Calculated properties

We ran HSE06 hybrid DFT on Rh substituting for Co in LaCoC2 [Amm2] (1 in 8) and found that its density of states within about 0.4 eV of the Fermi level is 0.115 states/eV per atom.
When a neutral Cl vacancy (site 2 of 3) in Ru2Cl5I [Amm2] (32-atom cell) is calculated with r2SCAN+D3(BJ), the density of states within about 0.4 eV of the Fermi level is 0.691 states/eV per atom.
When a manganese substitutional on cadmium (site 2 of 3) in ordered Cd$_{0.75}$Hg$_{0.25}$S [Pm, monoclinic] (1/12 substitution) is calculated with r2SCAN+rVV10, the net spin moment of the cell is 5 μB and the largest spin moment on one atom is 4.372 μB.
When the (10-10) surface of CaCuSn [P-62m] (6.4 Å film) is calculated with r2SCAN meta-GGA, the mean distance to the nearest neighbour is 2.771 Å, the distance between the film's outermost nuclei is 5.065 Å and the shortest distance between two atoms is 2.680 Å.
We ran TM on PdCu$_2$Al [F$\bar{4}$3m, cubic] and found that its density of states within about 0.2 eV of the Fermi level is 0.328 states/eV per atom and its mean Fermi velocity is 10.35 10⁵ m/s.
When a neutral tin-site vacancy (site 1 of 2) in PbCdSn$_2$Se$_4$ [Pm, monoclinic] (32-site supercell, all Δμ = 0 relative to the elemental phases) is calculated with r2SCAN meta-GGA (remark: doubtful: it includes the strain energy of another functional's geometry), the defect formation energy is 0.3 eV.
When the TiNi$_4$Cu$_3$ (100) surface [I4/mmm, tetragonal] (5.5 Å slab) is calculated with EAM (force field), the surface energy is 1.7 J/m2.
When a neutral tellurium antisite on the iodine site in AgIn$_2$Te$_3$I [P1, triclinic] (28-site supercell, all Δμ = 0 relative to the elemental phases) is calculated with HSE06 hybrid DFT (remark: doubtful: it includes the strain energy of another functional's geometry), the defect formation energy is 1.4 eV.
When a gold substitutional on copper in Nb$_4$CuSi [P4/mcc, tetragonal] (1/4 substitution) is calculated with DFT (PBEsol), the substitution energy is 0.0 eV.
We ran optB88-vdW on MgTiZn$_2$ [P4/mmm, tetragonal] and found that its density of states within about 0.4 eV of the Fermi level is 0.588 states/eV per atom.
When NbMnCoGa [F-43m] is calculated with MACE-MPA-0 (machine-learned potential) (remark: without LO-TO splitting), the top optical phonon is 231 cm-1.
When a neutral phosphorus-site vacancy in Ca$_5$P$_3$H [P6$_3$/mcm, hexagonal] (36-site supercell, all Δμ = 0 relative to the elemental phases) is calculated with HSE06 hybrid DFT (remark: doubtful: it includes the strain energy of another functional's geometry), the defect formation energy is 4.6 eV.
We ran DFT (PBEsol) on a neutral aluminum antisite on the magnesium site (8-fold site) in Mg$_4$Sc$_5$Al [P4/mmm, tetragonal] (40-atom host supercell) and found that its density of states within about 0.4 eV of the Fermi level is 0.938 states/eV per atom.
When P substituting for Mg in MgO2 [Pa-3] (1 in 8) is calculated with LAK, the net spin moment of the cell is 3 μB and the largest spin moment on one atom is 0.324 μB.
We ran r2SCAN0 on ordered Hg$_{0.5}$Zn$_{0.5}$S$_{0.5}$Te$_{0.5}$ [P6$_3$mc, hexagonal] and found that its calculated widest gap near the Fermi level is 1.406 eV and its calculated gap between filled and empty levels is 1.406 eV.
When the SrLa$_5$Au$_6$ (010) surface [Cmmm, orthorhombic] (7.9 Å slab) is calculated with HSE06 hybrid DFT, the density of states within about 0.2 eV of the Fermi level is 0.731 states/eV per atom.
When a neutral hafnium antisite on the tantalum site in HfTa$_2$Nb$_2$C$_5$ [C2/m, monoclinic] (30-atom host supercell) is calculated with r2SCAN meta-GGA, the density of states within about 0.4 eV of the Fermi level is 0.294 states/eV per atom.
We ran EV93 on MgGa$_2$O$_4$ [R3m, rhombohedral] and found that its mean electronic relative permittivity is 3.596, its long-wavelength refractive index (mean over directions) is 1.896 and its birefringence (extraordinary less ordinary index) is -0.038. Experimentally, MgGa2O4 (spinel, Fd-3m) has a refractive index of 2 (single crystal, at 300 nm, ellipsometry).
We ran r2SCAN+SOC on a neutral platinum antisite on the magnesium site (site 2 of 3) in Mg$_5$Pt$_6$Al [Immm, orthorhombic] (24-atom host supercell) and found that its density of states within about 0.4 eV of the Fermi level is 0.247 states/eV per atom.
When Sc$_4$InC$_2$S [P$\bar{6}$m2, hexagonal] is calculated with HISS, the density of states within about 0.4 eV of the Fermi level is 0.127 states/eV per atom.
We ran DFT (PBEsol) on Ga$_5$N$_2$P$_3$ [Imm2, orthorhombic] and found that its energy of formation is -0.3 eV/atom.
When a neutral Si-on-Au antisite in SrAuSi [P63/mmc] (24-atom cell, from the pure elements) is calculated with DFT-LDA (remark: doubtful: it includes the strain energy of another functional's geometry), the defect formation energy is 0.0 eV.
When Pt$_7$PdGe$_2$Si$_6$ [Pm, monoclinic] is calculated with r2SCAN meta-GGA, the lattice constant a is 5.658 Å, the lattice constant b is 3.611 Å and the lattice constant c is 12.05 Å.
We ran WC on a hafnium substitutional on tantalum in ScTaRuIr [F$\bar{4}$3m, cubic] (1/8 substitution) and found that its density of states within about 0.4 eV of the Fermi level is 0.810 states/eV per atom.